PbSnO2, 2D sheet, uniaxial Δa/a_0 = +1.5%, with a the shortest lattice vector by DFT-r2SCAN (remark: doubtful) -> valence band maximum below the vacuum level 6.04 eV
SnO, 2D sheet, +0.5% in-plane biaxial strain by DFT-HSE06 -> valence band maximum below the vacuum level 5.96 eV
GeSc2Se4, 2D sheet, -1.5% in-plane biaxial strain by r²SCAN+rVV10 (remark: doubtful) -> valence band maximum below the vacuum level 5.39 eV
Mo2Se3Te, 2D sheet by rSCAN (remark: doubtful) -> valence band maximum below the vacuum level 5.67 eV
Zn2PBr, sheet by DFT-PBEsol (remark: doubtful) -> valence band maximum below the vacuum level 4.01 eV
WSSe, 2D sheet by DFT-HSE06 (remark: doubtful) -> valence band maximum below the vacuum level 6.18 eV
InGaTe2, 2D sheet by revTPSS (remark: doubtful) -> valence band maximum below the vacuum level 5.42 eV
CaCdCl4, 2D sheet, in-plane uniaxial ε = -1.5%, ⊥ shortest lattice translation by DFT-r2SCAN -> valence band maximum below the vacuum level 8.46 eV